Simulation summary

With r2SCAN meta-GGA, we obtain for LuPt4Al (space group I4/mmm) a net magnetization of 0.0 μB per atom.
With r2SCAN meta-GGA, we obtain for Be2TcN3 (space group Cm) a net magnetization of 0.0 μB per atom.
Calculations on Ba3Fe2O7 (space group I4/mmm) with r²SCAN+U (remark: the magnetic order is undecided) yield a net magnetization of 0.7 μB per atom.
With r2SCAN meta-GGA, we obtain for NdFeNi3B (space group Cmmm) (remark: 4f moments left out) a net magnetization of 0.0 μB per atom.
With r2SCAN meta-GGA, we obtain for TaCrSi (space group Pnma) a net magnetization of 0.0 μB per atom.
With DFT (PBE), we obtain for Sc3AlO (space group Pm-3m) a net magnetization of 0.0 μB per atom.
With r2SCAN meta-GGA, we obtain for EuGaBO4 (space group P63) (remark: the magnetic order is undecided) a net magnetization of 1.0 μB per atom.
With r2SCAN meta-GGA, we obtain for SrGeF4 (space group Cmcm) a net magnetization of 0.0 μB per atom.
With r2SCAN meta-GGA, we obtain for LaReN3 (space group Pm-3m) a net magnetization of 0.0 μB per atom.
With DFT (PBE), we obtain for SrF (space group Fm-3m) a net magnetization of 0.0 μB per atom.
Calculations on VWC2 (space group R3m) with r2SCAN meta-GGA yield a net magnetization of 0.0 μB per atom.
With r²SCAN+U, we obtain for LuCrF5 (space group P4/mmm) a net magnetization of 0.0 μB per atom.